Simulation summary

At the r²SCAN level, C49 ZrSi2 (-1% biaxial strain parallel to (010)) shows a distance from Si to its farthest first-shell neighbor of 2.984 Å and a strain along the (010) plane normal of 0.785 %. According to PBEsol, Ni5Si (Cmmm) has a distance from Si to its farthest first-shell neighbor of 2.469 Å. At the r²SCAN level, NbPdSi (Pnma) (+2% strain applied along the [100] axis) shows a distance from Si to its farthest first-shell neighbor of 2.756 Å and an average lateral strain of -0.632 %. According to HSE06, orthorhombic tridymite (SiO2) (C2221) (+0.8% biaxial strain parallel to (010)) has a distance from Si to its farthest first-shell neighbor of 1.609 Å and a strain along the (010) plane normal of -0.238 %. At the r²SCAN level, ordered Ge0.5Si0.5O2 (Fdd2) shows a distance from Si to its farthest first-shell neighbor of 1.626 Å. According to r²SCAN, Cu2SiSe3 (Cc) (+2.25% biaxial strain parallel to (010)) has a distance from Si to its farthest first-shell neighbor of 2.449 Å and a strain along the (010) plane normal of -1.556 %. At the r²SCAN level, Y6Si2PTe3 (C2/m) (+1% biaxial strain parallel to (001)) shows a distance from Si to its farthest first-shell neighbor of 2.909 Å and a strain along the (001) plane normal of -0.718 %. According to r²SCAN, ordered Ge1.5Si1.5C (Pmm2) has a distance from Si to its farthest first-shell neighbor of 2.317 Å. According to HSE06, orthorhombic BeSiN2 (Pna21) has a distance from Si to its farthest first-shell neighbor of 1.747 Å. At the HSE06 level, Ge3Sn3Si2 (Cm) (+1.5% biaxial strain in the (001) plane) shows a distance from Si to its farthest first-shell neighbor of 2.641 Å and a strain along the (001) plane normal of -1.181 %. At the r²SCAN level, VCoSi (Pnma) shows a distance from Si to its farthest first-shell neighbor of 2.534 Å. At the r²SCAN level, Cu2CrSiSe4 (Pmn21) shows a distance from Si to its farthest first-shell neighbor of 2.312 Å.